Computed values

DLPNO-CCSD(T)/CBS//B3LYP-D4 plus ωB97M-V/SMD solvation predicts that neutral Al–N bond hydrolysis in AlCl2(H2O)–NH2 (AlN cluster model) in water (3 further explicit waters, in pure water, hydrolysis) (remark: this method missed its lab check; includes the metal's uptake of water; the metal may hold too few waters) has a ΔG of the reactant complex vs. separated reactants (25 °C) of 2.7 kJ mol⁻¹, a ΔG$_{TS}$ relative to the free reactants for Al–N bond scission at 25 °C of 36.6 kJ mol⁻¹ and a Gibbs free energy change from the separated reactants to the product complex at 25 °C of -14.4 kJ mol⁻¹.

r2SCAN-D4/SMD//B3LYP-D4 predicts that the aqueous cleavage of the Sn-O bond of Sn(OH)3-OSn(OH)3 (a cluster model of SnO2) by H3PO4 (3 further explicit waters, etchant at 1 mol/L, a path on which the metal first binds the new group) (remark: this method missed its lab check; includes the metal's uptake of water; the metal may hold too few waters; forms with a further bridge, which can be much lower, were left out) has a ΔG of the reactant complex vs. separated reactants (25 °C) of -95.1 kJ mol⁻¹, a Gibbs free energy of the intermediate (bond intact, new non-water ligand on the metal) relative to the separated reactants at 25 °C of -131.1 kJ mol⁻¹, a free energy of the second transition state (Sn–O bond breaking) relative to the isolated reactants at 25 °C of -83.3 kJ mol⁻¹ and a Gibbs free energy change from the separated reactants to the product complex at 25 °C of -114.6 kJ mol⁻¹.

ωB97M-V/SMD//B3LYP-D4 predicts that F⁻-mediated splitting of SiH$_{2}$(GeH$_{3}$)-GeH$_{3}$ (SiGe model cluster) at its Si–Ge bond under aqueous conditions (6 additional explicit water molecules, 1 M etchant, associative mechanism) (remark: this method missed its lab check) has a ΔG of the reactant complex vs. separated reactants (25 °C) of 12.8 kJ mol⁻¹, a Gibbs energy of activation Δ‡G for TS1 measured from the isolated reactants (formation of the Si-F bond, 25 °C) of 46.8 kJ mol⁻¹, a ΔG(INT1, adduct) at 25 °C relative to separated reactants of 40.4 kJ mol⁻¹, a second-intermediate free energy referenced to the free reactants (bond broken, entering group bonded to the centre, 25 °C) of 64.1 kJ mol⁻¹, a ΔG(INT3) vs. separated reactants (bond broken, new group on the center, 25 °C) of 60.7 kJ mol⁻¹ and a TS4 Gibbs energy ΔG referenced to the separate reactants at 25 °C (transfer of hydrogen) of 73.5 kJ mol⁻¹.

LC-ωPBE-D3(BJ)/SMD//B3LYP-D4 gives the reaction of HF with Ga(OH)$_{2}$(H$_{2}$O)–NH$_{2}$ (model compound for GaN) that cleaves the Ga–N linkage in aqueous solution (3 additional explicit waters, etchant concentration 1 mol/L, via initial coordination of the entering group to the metal) (remark: this method missed its lab check; includes the metal's uptake of water; the metal may hold too few waters) a ΔG of the reactant complex vs. separated reactants (25 °C) of 7.5 kJ mol⁻¹.

PBE0-D3(BJ)/SMD//B3LYP-D4 predicts that the aqueous oxidation of the Si-Sb bond of SiH2(OH)-SbH2 (a cluster model of antimony-doped silicon) by H2O2 with NH3 (microsolvated by 3 additional waters, 1 M etchant with its components preassociated, oxidation via a stepwise route) (remark: this method missed its lab check) has a ΔG of the reactant complex vs. separated reactants (25 °C) of 14.8 kJ mol⁻¹, a Gibbs energy of activation Δ‡G for TS1 measured from the isolated reactants (formation of the Si-O bond, 25 °C) of 52.3 kJ mol⁻¹, a ΔG(INT1, adduct) at 25 °C relative to separated reactants of 29.9 kJ mol⁻¹, a second-intermediate free energy referenced to the free reactants (bond broken, entering group bonded to the centre, 25 °C) of 19.0 kJ mol⁻¹, a Gibbs energy of the third transition state relative to the separated reactants (Sb-O forms, O-O breaks and H transfer, 25 °C) of 36.5 kJ/mol and a Gibbs free energy change from the separated reactants to the product complex at 25 °C of -396.4 kJ mol⁻¹.

ωB97M-V/C-PCM//B3LYP-D4 gives Si–O bond scission in aqueous SiF$_{3}$-OSi(OSiH$_{3}$)$_{3}$, a molecular model of SiO$_{2}$, by H2O with the aid of H$_{3}$PO$_{4}$ (3 additional explicit water molecules, 1 M etchant, associative mechanism) (remark: this method missed its lab check) a ΔG of the reactant complex vs. separated reactants (25 °C) of 20.6 kJ mol⁻¹, a ΔG(INT1, adduct) at 25 °C relative to separated reactants of 11.7 kJ mol⁻¹, a Gibbs energy ΔG of transition state 2 (transfer of hydrogen) relative to the infinitely separated reactants at 25 °C of 31.5 kJ mol⁻¹, a free energy of intermediate 2 (an adduct) with respect to the isolated reactants at 25 °C of 14.8 kJ mol⁻¹, a ΔG$_{TS4}$ relative to the sum of the isolated reactants (Si-O scission, T = 25 °C) of 39.7 kJ mol⁻¹ and a Gibbs free energy change from the separated reactants to the product complex at 25 °C of 37.8 kJ mol⁻¹.

LC-ωPBE-D3(BJ)/SMD//B3LYP-D4 predicts that the Si–N bond-breaking reaction between H$_{2}$F$_{3}$⁻ and a cluster mimicking silicon nitride (Si(NH$_{2}$)$_{2}$(OH)-NH$_{2}$) under aqueous conditions (3 additional explicit water molecules, 1 M etchant, associative mechanism) (remark: this method missed its lab check) has a ΔG of the reactant complex vs. separated reactants (25 °C) of -2.0 kJ mol⁻¹, a Gibbs energy of activation Δ‡G for TS1 measured from the isolated reactants (formation of the Si-F bond, 25 °C) of 12.9 kJ mol⁻¹, a ΔG(INT1, adduct) at 25 °C relative to separated reactants of -41.5 kJ mol⁻¹, a free energy of intermediate 2 (an adduct) with respect to the isolated reactants at 25 °C of -37.7 kJ mol⁻¹, a free energy of the second transition state (Si–N bond breaking) relative to the isolated reactants at 25 °C of -18.4 kJ mol⁻¹ and a Gibbs free energy change from the separated reactants to the product complex at 25 °C of -90.6 kJ mol⁻¹.

LC-ωPBE-D3(BJ)/SMD//B3LYP-D4 predicts that the aqueous cleavage of the Si-N bond of Si(NHSiH3)(NH2)2-NHSiH3 (a cluster model of silicon nitride) by H2F3⁻ (3 further explicit waters, etchant at 1 mol/L, associative path) (remark: this method missed its lab check) has a ΔG of the reactant complex vs. separated reactants (25 °C) of 0.8 kJ mol⁻¹, a Gibbs energy of activation Δ‡G for TS1 measured from the isolated reactants (formation of the Si-F bond, 25 °C) of 28.4 kJ mol⁻¹, a ΔG(INT1, adduct) at 25 °C relative to separated reactants of -36.5 kJ mol⁻¹, a ΔG(TS2, 2 H transfers) vs. separated reactants at 25 °C of -25.3 kJ mol⁻¹, a free energy of intermediate 2 (an adduct) with respect to the isolated reactants at 25 °C of -53.0 kJ mol⁻¹ and a G(TS3, Si-F forming) − G(separated reactants) at 25 °C of -10.6 kJ mol⁻¹.

ωB97M-V/C-PCM//B3LYP-D4 predicts that the aqueous oxidation of the Ge-Si bond of GeH2-Si on an edge of a ten-atom cage cut from silicon and capped with H, as on a (100) face, with Si elsewhere (a cluster model of SiGe) by peracetic acid (3 further explicit waters, etchant at 1 mol/L, multistep oxidation) (remark: this method missed its lab check) has a ΔG of the reactant complex vs. separated reactants (25 °C) of 36.2 kJ mol⁻¹, a Gibbs energy of activation Δ‡G for TS1 measured from the isolated reactants (formation of the Si-O bond, 25 °C) of 114.7 kJ mol⁻¹, a ΔG (separated reactants → intermediate, bond uncleaved, T = 25 °C) of 112.3 kJ mol⁻¹, a Gibbs energy of the second transition state relative to the separated reactants (Ge-O forms, Ge-Si breaks, O-O breaks and H transfer, 25 °C) of 126.1 kJ/mol and a Gibbs free energy change from the separated reactants to the product complex at 25 °C of -365.3 kJ mol⁻¹.

r2SCAN-D4/SMD//B3LYP-D4 gives the aqueous cleavage of the Si-C bond of SiF3-CH2F (a cluster model of a low-k film, as made or after a plasma) by HF (3 further explicit waters, etchant at 1 mol/L, associative path) (remark: this method missed its lab check) a ΔG of the reactant complex vs. separated reactants (25 °C) of 23.2 kJ mol⁻¹, a Gibbs energy of the first transition state relative to the separated reactants (Si-F forms, Si-O forms and H transfer, 25 °C) of 59.5 kJ/mol, a ΔG of the adduct intermediate with respect to the separate reactants at 25 °C of 16.0 kJ mol⁻¹, a ΔG of TS2 vs. separated reactants (Si–C cleavage + H transfer, 25 °C) of 105.0 kJ mol⁻¹ and a Gibbs free energy change from the separated reactants to the product complex at 25 °C of -113.4 kJ mol⁻¹.

ωB97M-V/C-PCM//B3LYP-D4 predicts that the Si–N bond-breaking reaction between OH⁻ and a cluster mimicking silicon nitride (SiF$_{3}$-N(SiH$_{3}$)$_{2}$) under aqueous conditions (no further explicit solvent waters, etchant at 1 M, associative pathway) (remark: this method missed its lab check; with so few waters the separated reactants lie too high, so the etchant seems too reactive) has a ΔG of the reactant complex vs. separated reactants (25 °C) of 18.8 kJ mol⁻¹, a ΔG of the adduct intermediate with respect to the separate reactants at 25 °C of -166.9 kJ mol⁻¹, a ΔG(TS2, Si–N cleavage + H transfer) vs. separated reactants at 25 °C of -70.8 kJ mol⁻¹ and a Gibbs free energy change from the separated reactants to the product complex at 25 °C of -138.2 kJ mol⁻¹.

DLPNO-CCSD(T)/CBS//B3LYP-D4 plus ωB97M-V/SMD solvation predicts that the aqueous oxidation of the Si-Si bond of SiF3-SiH3 (a cluster model of silicon) by H2O2 with HCl (3 further explicit waters, etchant at 1 mol/L, its parts already together, multistep oxidation) (remark: this method missed its lab check) has a ΔG of the reactant complex vs. separated reactants (25 °C) of 25.9 kJ mol⁻¹, a ΔG of the adduct intermediate with respect to the separate reactants at 25 °C of 58.6 kJ mol⁻¹, a Gibbs energy of the second transition state relative to the separated reactants, 2 Si-O bonds form, Si-Si breaks and O-O breaks, 25 °C of 67.1 kJ mol⁻¹ and a Gibbs free energy change from the separated reactants to the product complex at 25 °C of -525.0 kJ mol⁻¹.

ωB97M-V/C-PCM//B3LYP-D4 predicts that aqueous-phase scission of the tungsten–oxygen bond in WO$_{2}$(OH)-OWO$_{2}$OH (a molecular model for WO$_{3}$) by the OH⁻ ion (2 additional explicit water molecules, 1 M etchant, hydrolysis) (remark: this method missed its lab check; includes the metal's uptake of water; the metal may hold too few waters; forms with a further bridge, which can be much lower, were left out) has a ΔG of the reactant complex vs. separated reactants (25 °C) of -170.3 kJ mol⁻¹ and a Gibbs free energy change from the separated reactants to the product complex at 25 °C of -148.0 kJ mol⁻¹.

ωB97M-V/C-PCM//B3LYP-D4 gives H$_{3}$PO$_{4}$-induced Si–C bond scission in Si(OSiH$_{3}$)$_{2}$(OH)–CH$_{3}$ (low-k OSG cluster model) in water (3 more waters included explicitly, 1 mol dm⁻³ etchant, proceeds directly with no adduct) (remark: this method missed its lab check) a ΔG of the reactant complex vs. separated reactants (25 °C) of 27.8 kJ mol⁻¹, a transition-state Gibbs free energy relative to separated reactants, Si-O formation, Si-C cleavage and 3 H transfers at 25 °C of 194.3 kJ mol⁻¹ and a Gibbs free energy change from the separated reactants to the product complex at 25 °C of -70.6 kJ mol⁻¹.

ωB97M-V/C-PCM//B3LYP-D4 gives aqueous-phase scission of the tin–oxygen bond in Sn(OH)$_{3}$-OSn(OH)$_{3}$ (a molecular model for SnO$_{2}$) by the OH⁻ ion (3 additional explicit water molecules, 1 M etchant, hydrolysis) (remark: this method missed its lab check; includes the metal's uptake of water; the metal may hold too few waters; forms with a further bridge, which can be much lower, were left out) a ΔG of the reactant complex vs. separated reactants (25 °C) of -170.2 kJ mol⁻¹, a ΔG$_{TS}$ relative to the free reactants for Sn–O bond scission at 25 °C of -124.6 kJ mol⁻¹ and a Gibbs free energy change from the separated reactants to the product complex at 25 °C of -123.3 kJ mol⁻¹.

r2SCAN-D4/SMD//B3LYP-D4 predicts that the cluster-model (Si10, H-capped, (100)-like) edge Si(OH)F-Si bond under oxidation by H$_{2}$O$_{2}$ with HCl in aqueous solution (microsolvated by 3 additional waters, 1 M etchant with its components preassociated, oxidation via a stepwise route) (remark: this method missed its lab check) has a ΔG of the reactant complex vs. separated reactants (25 °C) of 11.0 kJ mol⁻¹, a ΔG of the adduct intermediate with respect to the separate reactants at 25 °C of 48.8 kJ mol⁻¹, a ΔG(TS2) vs. separated reactants (Si–O forming, Si–Si and O–O breaking, 2 H transfers, 25 °C) of 38.5 kJ mol⁻¹ and a Gibbs free energy change from the separated reactants to the product complex at 25 °C of -510.5 kJ mol⁻¹.

PBE0-D3(BJ)/SMD//B3LYP-D4 gives MoO$_{2}$(OH)–OMoO$_{2}$OH + H$_{3}$O⁺(aq) (Mo–O acid hydrolysis, MoO$_{3}$ cluster model) (etchant 1 mol dm⁻³, 1 additional explicit solvent water, hydrolytic cleavage) (remark: this method missed its lab check; includes the metal's uptake of water; the metal may hold too few waters; with so few waters the separated reactants lie too high, so the etchant seems too reactive; forms with a further bridge, which can be much lower, were left out) a ΔG of the reactant complex vs. separated reactants (25 °C) of 27.1 kJ mol⁻¹ and a Gibbs free energy change from the separated reactants to the product complex at 25 °C of 47.3 kJ mol⁻¹.

LC-ωPBE-D3(BJ)/SMD//B3LYP-D4 gives Si–As bond cleavage in SiF$_{3}$–AsH$_{2}$ (cluster model of As-doped Si) by aqueous OH⁻ (3 additional explicit water molecules, 1 M etchant, associative mechanism) (remark: this method missed its lab check) a ΔG of the reactant complex vs. separated reactants (25 °C) of 36.4 kJ mol⁻¹, a ΔG(INT1, adduct) at 25 °C relative to separated reactants of -66.7 kJ mol⁻¹, a free energy of the second transition state (Si–As bond breaking) relative to the isolated reactants at 25 °C of -11.9 kJ mol⁻¹, a second-intermediate free energy referenced to the free reactants (bond broken, entering group bonded to the centre, 25 °C) of -25.2 kJ mol⁻¹, a ΔG(INT3) vs. separated reactants (bond broken, new group on the center, 25 °C) of -13.4 kJ mol⁻¹ and a Gibbs free energy change from the separated reactants to the product complex at 25 °C of -141.2 kJ mol⁻¹.

ωB97M-V/C-PCM//B3LYP-D4 predicts that HF-induced splitting of Sn(OH)$_{2}$F-OSn(OH)$_{3}$ (SnO$_{2}$ model cluster) at its Sn–O bond with H$_{3}$O⁺ as co-reactant under aqueous conditions (pathway with the new ligand coordinating to the metal first, 3 additional explicit waters, preformed etchant complex at 1 mol/L) (remark: this method missed its lab check; includes the metal's uptake of water; the metal may hold too few waters; forms with a further bridge, which can be much lower, were left out) has a ΔG of the reactant complex vs. separated reactants (25 °C) of -138.6 kJ mol⁻¹.

LC-ωPBE-D3(BJ)/SMD//B3LYP-D4 gives the aqueous cleavage of the Si-O bond of Si(OH)3-OPO(OH)2 (a cluster model of phosphosilicate glass) by HO2⁻ (keeping its O-O bond) (3 additional explicit water molecules, 1 M etchant, associative mechanism) (remark: this method missed its lab check) a ΔG of the reactant complex vs. separated reactants (25 °C) of -90.8 kJ mol⁻¹, a first transition-state Gibbs energy referenced to infinitely separated reactants (silicon–oxygen bond formation and 2 hydrogen transfers, 25 °C) of -29.8 kJ mol⁻¹, a ΔG of the adduct intermediate with respect to the separate reactants at 25 °C of -51.5 kJ mol⁻¹, a free energy of the second transition state (Si–O bond breaking) relative to the isolated reactants at 25 °C of -38.1 kJ mol⁻¹ and a Gibbs free energy change from the separated reactants to the product complex at 25 °C of -68.5 kJ mol⁻¹.

r2SCAN-D4/SMD//B3LYP-D4 gives the aqueous cleavage of the Ge-O bond of Ge(OGeH3)2(OH)-OGeH3 (a cluster model of GeO2) by OH⁻ (3 further explicit waters, etchant at 1 mol/L, associative path) (remark: this method missed its lab check) a ΔG of the reactant complex vs. separated reactants (25 °C) of -8.6 kJ mol⁻¹, a first transition-state Gibbs energy referenced to infinitely separated reactants (germanium–oxygen bond formation and 2 hydrogen transfers, 25 °C) of 27.3 kJ mol⁻¹, a ΔG of the adduct intermediate with respect to the separate reactants at 25 °C of -11.3 kJ mol⁻¹, a free energy of the second transition state (Ge–O bond breaking) relative to the isolated reactants at 25 °C of 19.8 kJ mol⁻¹ and a Gibbs free energy change from the separated reactants to the product complex at 25 °C of -7.0 kJ mol⁻¹.

r2SCAN-D4/SMD//B3LYP-D4 gives the aqueous cleavage of the Si-N bond of Si(OPO(OH)2)(OH)2-NHSiH3 (a cluster model of nitride in phosphoric acid) by HF with HCl (microsolvated by 3 additional H2O, c(preassociated etchant) = 1 mol/L, associative path) (remark: this method missed its lab check) a ΔG of the reactant complex vs. separated reactants (25 °C) of -24.3 kJ mol⁻¹, an activation free energy ΔG‡ from the isolated reactants to TS1 at 25 °C (H transfer with formation of the Si-F bond) of -13.5 kJ mol⁻¹, a ΔG of the adduct intermediate with respect to the separate reactants at 25 °C of -61.8 kJ mol⁻¹, a free energy of the second transition state (Si–N bond breaking) relative to the isolated reactants at 25 °C of -42.4 kJ mol⁻¹ and a Gibbs free energy change from the separated reactants to the product complex at 25 °C of -93.4 kJ mol⁻¹.

PBE0-D3(BJ)/SMD//B3LYP-D4 gives the aqueous cleavage of the Si-N bond of SiF3-NHSiH3 (a cluster model of silicon nitride) by HF (no further explicit waters, etchant at 1 mol/L, associative path) (remark: this method missed its lab check) a ΔG of the reactant complex vs. separated reactants (25 °C) of 18.9 kJ mol⁻¹, an activation free energy ΔG‡ from the isolated reactants to TS1 at 25 °C (H transfer with formation of the Si-F bond) of 79.2 kJ mol⁻¹, a ΔG of the adduct intermediate with respect to the separate reactants at 25 °C of -49.7 kJ mol⁻¹ and a Gibbs free energy change from the separated reactants to the product complex at 25 °C of -11.9 kJ mol⁻¹.

DLPNO-CCSD(T)/CBS//B3LYP-D4 plus ωB97M-V/SMD solvation gives the aqueous cleavage of the Si-H bond of Si(OH)$_{3}$-H by HF$_{2}$⁻ with NH$_{4}$⁺ (microsolvated by 3 additional H2O, c(preassociated etchant) = 1 mol/L, associative path) (remark: this method missed its lab check) a ΔG of the reactant complex vs. separated reactants (25 °C) of 10.5 kJ mol⁻¹, a Gibbs energy of activation Δ‡G for TS1 measured from the isolated reactants (formation of the Si-F bond, 25 °C) of 58.3 kJ mol⁻¹, a ΔG of the adduct intermediate with respect to the separate reactants at 25 °C of 27.7 kJ mol⁻¹, a free energy of the second transition state (Si–H bond breaking and hydrogen transfer) with respect to the isolated reactants at 25 °C of 65.8 kJ mol⁻¹ and a Gibbs free energy change from the separated reactants to the product complex at 25 °C of -85.1 kJ mol⁻¹.

ωB97M-V/SMD//B3LYP-D4 gives the aqueous cleavage of the In-O bond of [In(OH)3-OSi(OH)3]⁻ (a cluster model of a silicate of In) by H2O2 (keeping its O-O bond) (3 further explicit waters, etchant at 1 mol/L, a path on which the metal first binds the new group) (remark: this method missed its lab check; includes the metal's uptake of water; the metal may hold too few waters; forms with a further bridge, which can be much lower, were left out) a ΔG of the reactant complex vs. separated reactants (25 °C) of -11.0 kJ mol⁻¹, a Gibbs energy of activation Δ‡G for TS1 measured from the isolated reactants (formation of the In-O bond, 25 °C) of -1.9 kJ mol⁻¹, a relative free energy ΔG of IM1 at 25 °C (bond still intact, new ligand other than water at the metal centre, separated reactants taken as zero) of -5.7 kJ mol⁻¹, a ΔG(TS2, 2 H transfers) vs. separated reactants at 25 °C of 19.9 kJ mol⁻¹ and a ΔG(IM2) relative to isolated reactants (bond unbroken, new metal-bound group other than H₂O, T = 25 °C) of 15.2 kJ mol⁻¹.

r2SCAN-D4/SMD//B3LYP-D4 gives the wet-etch step in which H$_{3}$PO$_{4}$ in water breaks the Ge-O bond of Ge(OH)F$_{2}$-OSiH$_{3}$ (cluster model of the oxide formed on SiGe) (3 additional explicit water molecules, 1 M etchant, associative mechanism) (remark: this method missed its lab check) a ΔG of the reactant complex vs. separated reactants (25 °C) of 3.5 kJ mol⁻¹, an activation free energy ΔG‡ from the isolated reactants to TS1 at 25 °C (H transfer with formation of the Ge-O bond) of 3.6 kJ mol⁻¹, a ΔG(INT1, adduct) at 25 °C relative to separated reactants of -20.5 kJ mol⁻¹, a Gibbs energy of the Ge–O bond-forming transition state (TS2) at 25 °C measured from the reactants at infinite separation of -8.1 kJ mol⁻¹, a free energy of intermediate 2 (an adduct) with respect to the isolated reactants at 25 °C of -30.4 kJ mol⁻¹ and a Gibbs energy of the third reaction intermediate (adduct) minus the summed Gibbs energies of the individual reactants at 25 °C of -21.0 kJ mol⁻¹.

ωB97M-V/SMD//B3LYP-D4 gives the aqueous cleavage of the Si-O bond of Si(CH3)F2-OSiH3 (a cluster model of a low-k organosilicate) by OH⁻ (3 further explicit waters, etchant at 1 mol/L, associative path) (remark: this method missed its lab check) a ΔG of the reactant complex vs. separated reactants (25 °C) of 36.6 kJ mol⁻¹, an activation free energy ΔG‡ from the isolated reactants to TS1 at 25 °C (H transfer with formation of the Si-O bond) of 39.9 kJ mol⁻¹, a ΔG of the adduct intermediate with respect to the separate reactants at 25 °C of -30.5 kJ mol⁻¹, a free energy of the second transition state (Si–O bond breaking) relative to the isolated reactants at 25 °C of 20.6 kJ mol⁻¹ and a Gibbs free energy change from the separated reactants to the product complex at 25 °C of -15.4 kJ mol⁻¹.

PBE0-D3(BJ)/SMD//B3LYP-D4 gives aqueous-phase scission of the tungsten–oxygen bond in WO$_{2}$(OH)-OWO$_{2}$OH (a molecular model for WO$_{3}$) by the HF$_{2}$⁻ ion (4 additional explicit waters, etchant concentration 1 mol/L, via initial coordination of the entering group to the metal) (remark: this method missed its lab check; includes the metal's uptake of water; the metal may hold too few waters; forms with a further bridge, which can be much lower, were left out) a ΔG of the reactant complex vs. separated reactants (25 °C) of -46.3 kJ mol⁻¹, an activation free energy ΔG‡ from the isolated reactants to TS1 at 25 °C (H transfer with formation of the W-F bond) of -33.7 kJ mol⁻¹, a relative free energy ΔG of IM1 at 25 °C (bond still intact, new ligand other than water at the metal centre, separated reactants taken as zero) of -67.2 kJ mol⁻¹, a Gibbs energy of the W–F bond-forming transition state (TS2) at 25 °C measured from the reactants at infinite separation of -49.3 kJ mol⁻¹, a ΔG(IM2) relative to isolated reactants (bond unbroken, new metal-bound group other than H₂O, T = 25 °C) of -87.5 kJ mol⁻¹ and a ΔG(TS3, H transfer) vs. separated reactants at 25 °C of -52.7 kJ mol⁻¹.

r2SCAN-D4/SMD//B3LYP-D4 gives the aqueous cleavage of the B-O bond of B(OH)2-OSi(OH)3 (a cluster model of borosilicate glass) by F⁻ (6 further explicit waters, etchant at 1 mol/L, associative path) (remark: this method missed its lab check) a ΔG of the reactant complex vs. separated reactants (25 °C) of -6.7 kJ mol⁻¹, a Gibbs energy of activation Δ‡G for TS1 measured from the isolated reactants (formation of the B-F bond, 25 °C) of 18.3 kJ mol⁻¹, a ΔG of the adduct intermediate with respect to the separate reactants at 25 °C of -12.8 kJ mol⁻¹, a free energy of the second transition state (B–O bond breaking) relative to the isolated reactants at 25 °C of 37.8 kJ mol⁻¹ and a Gibbs free energy change from the separated reactants to the product complex at 25 °C of -6.5 kJ mol⁻¹.

LC-ωPBE-D3(BJ)/SMD//B3LYP-D4 gives OH⁻-induced rupture of the Ge–Ge bond in the model germanium cluster GeH(GeH$_{3}$)(OH)-GeH$_{3}$ in water with N(CH$_{3}$)$_{4}$⁺ present (microsolvated by 3 additional H2O, c(preassociated etchant) = 1 mol/L, associative path) (remark: this method missed its lab check) a ΔG of the reactant complex vs. separated reactants (25 °C) of 7.6 kJ mol⁻¹, an activation free energy ΔG‡ from the isolated reactants to TS1 at 25 °C (H transfer with formation of the Ge-O bond) of 33.0 kJ mol⁻¹, a ΔG(INT1, adduct) at 25 °C relative to separated reactants of 24.7 kJ mol⁻¹, a second-intermediate free energy referenced to the free reactants (bond broken, entering group bonded to the centre, 25 °C) of 57.8 kJ mol⁻¹, a ΔG(TS3, H transfer) vs. separated reactants at 25 °C of 73.9 kJ mol⁻¹ and a Gibbs free energy change from the separated reactants to the product complex at 25 °C of 1.0 kJ mol⁻¹.

PBE0-D3(BJ)/SMD//B3LYP-D4 gives the cleavage of the B–O bond of [BF$_{3}$-OSiH$_{3}$]⁻ (a cluster model for borosilicate glass) by OH⁻ in water (3 more waters included explicitly, 1 mol dm⁻³ etchant, proceeds directly with no adduct) (remark: this method missed its lab check; continuum solvation is poor at so high a charge) a ΔG of the reactant complex vs. separated reactants (25 °C) of 35.0 kJ mol⁻¹, a relative free energy of the transition state with respect to the separated reactants, one B-O bond forms, another B-O bond breaks and H transfers, 25 °C of 198.0 kJ mol⁻¹ and a Gibbs free energy change from the separated reactants to the product complex at 25 °C of 4.2 kJ mol⁻¹.

r2SCAN-D4/SMD//B3LYP-D4 predicts that HF-induced Si–Si bond scission in the silicon model cluster Si(OH)$_{3}$–SiH$_{2}$SiH$_{3}$ in the aqueous phase (3 additional explicit water molecules, 1 M etchant, associative mechanism) (remark: this method missed its lab check) has a ΔG of the reactant complex vs. separated reactants (25 °C) of 13.3 kJ mol⁻¹, a Gibbs energy of activation Δ‡G for TS1 measured from the isolated reactants (formation of the Si-F bond, 25 °C) of 47.2 kJ mol⁻¹, a ΔG(INT1, adduct) at 25 °C relative to separated reactants of 26.2 kJ mol⁻¹, a Gibbs free energy of TS2 (Si–Si bond cleavage) relative to the separated reactants at 25 °C of 59.7 kJ mol⁻¹, a second-intermediate free energy referenced to the free reactants (bond broken, entering group bonded to the centre, 25 °C) of 38.4 kJ mol⁻¹ and a G(TS3, 2 H transfers) − ΣG(isolated reactants) at 25 °C of 33.5 kJ mol⁻¹.